Calculated properties

Compound  Symmetry  Method  Result
SrLa2In3  P4/mmm  r²SCAN  incompressibility 42 GPa
Sr2YAgCu2O7  Ima2  r²SCAN  net magnetic moment μ 0.00 μB/atom
LiMn$_3$S$_6$  C2/m  r²SCAN  minimum Mn–S interatomic distance 2.33 angstrom; minimum Li–S interatomic distance 2.54 angstrom
MgTi$_2$V  P4/mmm  r2SCAN + spin-orbit coupling  local orbital moment on Ti for spin quantisation along the c axis -0.003 μ_B; local orbital moment on V for spin quantisation along the c axis -0.021 μ_B; μ$_{orb}$ of Ti (spins ∥ a) -0.003 μ_B; μ$_{orb}$ of V (spins ∥ a) -0.018 μ_B
Ba2RhIrGa6  C2/m  r²SCAN  CIE 1976 lightness 78; colour parameter a* -1; CIE b* 0.00; chroma (C*$_{ab}$) 1
Li$_7$Nb$_8$O$_{24}$  P1  r²SCAN  E_above_hull 42 meV/atom; cohesive energy 6.08 eV/atom; ρ$_{calc}$ 4.58 g/cm3
SrPdZn$_4$  Pmma  r²SCAN  interband part of Im ε(ω) at a photon energy of 0.5 eV 90; interband part of Im ε(ω) at a photon energy of 0.75 eV 56; interband part of Im ε(ω) at a photon energy of 1 eV 43; interband part of Im ε(ω) at a photon energy of 1.25 eV 29; interband part of Im ε(ω) at a photon energy of 1.5 eV 17; interband part of Im ε(ω) at a photon energy of 2 eV 9.7
Cs$_3$Ag$_2$I$_2$Br$_3$  I4/mmm  r2SCAN+rVV10  m$_e$* in the ab plane 0.30 m0; electron effective mass along the c axis 10 m0
La$_3$P$_2$S  P-3m1  r2SCAN+rVV10  hyperbolic bandwidth 0.00 eV; mean imaginary dielectric constant ε₂ due to interband transitions at wavelengths of 800 to 2500 nm 0.48
La2NiAu3  Pmm2  r²SCAN  average La Bader charge 1.62 e; average Ni Bader charge -0.40 e; average Au Bader charge -0.95 e
NiCoP$_2$S$_6$  C2  r²SCAN  asymptotic Curie temperature -144 K
MgNi$_2$Ga  Fm-3m  r²SCAN  interband part of Im ε(ω) at a photon energy of 0.5 eV 10; interband part of Im ε(ω) at a photon energy of 0.75 eV 6.7; interband part of Im ε(ω) at a photon energy of 1 eV 8.7; interband part of Im ε(ω) at a photon energy of 1.25 eV 9.8; interband part of Im ε(ω) at a photon energy of 1.5 eV 11; interband part of Im ε(ω) at a photon energy of 2 eV 10
La4AgN  Pmmn, orthorhombic  r²SCAN  number of 2p electrons per nitrogen atom in filled states 3.8; occupied N 2p band centre relative to E$_F$ -3.28 eV
In$_3$TeSe$_3$  R-3  r2SCAN+rVV10  ρλ figure of merit along the worst transport axis 146 ×10⁻¹⁶ Ω m²
Sr$_2$Au$_3$Ga$_4$Sn  P-4m2  r²SCAN  DOS(E$_F$) (with SOC) 0.36 per eV per atom
Zr$_2$NiRuSb$_2$  I-42d  r²SCAN  size of the Ni NMR quadrupolar coupling C$_Q$ 1.10 MHz; highest nuclear quadrupole resonance frequency of nickel 0.548 MHz; electric field gradient (EFG) V$_{zz}$ at ruthenium nuclei 0.59 ×10²¹ V/m²; asymmetry parameter of the electric field gradient at Ru 0.00; size of the Ru NMR quadrupolar coupling C$_Q$ 6.54 MHz; highest nuclear quadrupole resonance frequency of ruthenium 1.96 MHz
ScPd6Pb  P4/mmm  r²SCAN  interband part of Im ε(ω) at a photon energy of 0.5 eV 22; interband part of Im ε(ω) at a photon energy of 0.75 eV 22; interband part of Im ε(ω) at a photon energy of 1 eV 28; interband part of Im ε(ω) at a photon energy of 1.25 eV 35; interband part of Im ε(ω) at a photon energy of 1.5 eV 32; interband part of Im ε(ω) at a photon energy of 2 eV 30
RbBrF$_2$  P6$_3$/mmc  r²SCAN  CBM effective mass 1.20 m0
Ba$_6$AgI$_5$  C2/m  r2SCAN+rVV10  calculated E$_{gap}$ 0.00 eV
Sc$_2$Ga$_3$Sn$_3$  Pmmm  r²SCAN  number of 3d electrons per scandium atom in filled states 2.0; occupied Sc 3d band centre relative to E$_F$ -2.16 eV; number of 4s electrons per gallium atom in filled states 1.3; occupied Ga 4s band centre relative to E$_F$ -5.72 eV; number of 4p electrons per gallium atom in filled states 2.0; occupied Ga 4p band centre relative to E$_F$ -3.71 eV
ZrS  I41md  r²SCAN  hole effective mass in the ab plane 0.12 m0; hole effective mass along the c axis 0.39 m0
PdCuSn$_2$  P-3m1  r²SCAN  avg. Bader vol. (Pd) 19.9 Å^3; avg. Bader vol. (Cu) 14.4 Å^3; avg. Bader vol. (Sn) 21.5 Å^3
ScZrMo$_2$C$_3$  Cm  r²SCAN  electronic density of states at the Fermi level N(E$_F$) 0.36 per eV per atom
ordered Hf$_{0.5}$Ti$_{1.5}$Bi  C2/m  r²SCAN  number of 5d electrons per hafnium atom in filled states 3.1; occupied Hf 5d band centre relative to E$_F$ -2.14 eV; number of 3d electrons per titanium atom in filled states 2.9; occupied Ti 3d band centre relative to E$_F$ -1.25 eV; number of 6s electrons per bismuth atom in filled states 1.7; occupied Bi 6s band centre relative to E$_F$ -11.62 eV
Ba$_3$Al(BO$_3$)$_3$  R-3  r²SCAN  B/G 1.95; longitudinal wave speed c$_L$ 5.74 km s⁻¹; transverse sound velocity 3.17 km s⁻¹; average acoustic velocity 3.53 km s⁻¹; θ$_D$ 448 K; theoretical minimum κ$_L$ 1.2 W/(m K)
NbSiAs  P4/nmm  r²SCAN  ρλ figure of merit along the worst transport axis 57.7 ×10⁻¹⁶ Ω m²
W2Mo  P-3m1  r²SCAN  electric field gradient (EFG) V$_{zz}$ at tungsten nuclei -0.82 ×10²¹ V/m²; asymmetry parameter of the electric field gradient at W 0.00; electric field gradient (EFG) V$_{zz}$ at molybdenum nuclei 0.79 ×10²¹ V/m²; asymmetry parameter of the electric field gradient at Mo 0.00; size of the Mo NMR quadrupolar coupling C$_Q$ 0.419 MHz; highest nuclear quadrupole resonance frequency of molybdenum 0.126 MHz
La$_6$NiRh$_2$  P2$_1$/c  r²SCAN  5d-projected local density of states at the Fermi level per eV per lanthanum atom 1.13; 4f-projected local density of states at the Fermi level per eV per lanthanum atom 0.10; 3d-projected local density of states at the Fermi level per eV per nickel atom 0.24; 4d-projected local density of states at the Fermi level per eV per rhodium atom 0.21
CuSbS  Pmn21  r²SCAN  electronic density of states at the Fermi level N(E$_F$) 0.35 per eV per atom
Fe$_4$Pt  I4/m  r²SCAN  elastic tensor component C$_{11}$ 307 GPa; elastic tensor component C$_{12}$ 122 GPa; elastic tensor component C$_{13}$ 162 GPa; elastic tensor component C$_{33}$ 268 GPa; elastic tensor component C$_{44}$ 122 GPa; elastic tensor component C$_{66}$ 81.2 GPa
ordered K$_{1.5}$Li$_{0.5}$SeO$_4$  P-3m1  r²SCAN  m$_e$* in the ab plane 0.61 m0; electron effective mass along the c axis 0.71 m0
Sr2Pt4In3Sb  P-4m2  r²SCAN  hyperbolic bandwidth 0.00 eV; mean imaginary dielectric constant ε₂ due to interband transitions at wavelengths of 800 to 2500 nm 39